DFT results

- beta-trisilicon tetranitride (P6_3/m), C_{Si}–P_{Si}, net charge -3 e: r2SCAN meta-GGA Bader charge of N (mean over 2 atoms 1.7 Å from the defect's centre) -1.86 e, Bader charge of N (one atom 1.8 Å from the defect's centre) -2.16 e, Bader charge of N (mean over 2 atoms 2.4 Å from the defect's centre) -2.25 e, Bader charge of Si (one atom 2.5 Å from the defect's centre) 3.06 e, Bader charge of Si (one atom 2.6 Å from the defect's centre) 3.06 e, Bader charge of N (one atom 2.9 Å from the defect's centre) -2.21 e
- α-quartz SiO2(0001) with 9.7 geminal silanols per nm², N atom (in C8H25N4Zr; bonded to H, 2 C and Zr; donating an H bond to O) of reacted Zr(NMe2)4 (turned into C8H25N4Zr (with H from the slab, on O)), coverage 0.70 per nm²: r2SCAN on r2SCAN+rVV10 geometries (remark: other products may be lower) Bader charge of N (ground state) -1.24 e, Bader charge of N (with the core hole, counting its charge) -1.23 e, adsorbate's gain of Bader electrons with the core hole (which overstates the charge transfer) 0.07
- gallium mononitride (GaN), Al_{Ga}–O_{N}, charge +1, atom: N with 1 Al at 1.87 Å and 3 Ga at 1.96 to 1.97 Å, 1.9 Å from the defect: r2SCAN meta-GGA Bader charge of N (ground state) -1.82 e, change in the Bader charge of N (from the perfect crystal) -0.21 e
- aluminium nitride (AlN), Mg_{Al}–H_{i}, net charge 0 e: r2SCAN meta-GGA Bader charge of N (one atom 0.5 Å from the defect's centre) -2.09 e, Bader charge of Al (mean over 3 atoms 2.1 Å from the defect's centre) 2.40 e, Bader charge of N (one atom 2.9 Å from the defect's centre) -2.37 e, Bader charge of N (mean over 2 atoms 3.0 Å from the defect's centre) -2.37 e, Bader charge of N (mean over 2 atoms 3.2 Å from the defect's centre) -2.40 e, Bader charge of N (one atom 3.3 Å from the defect's centre) -2.39 e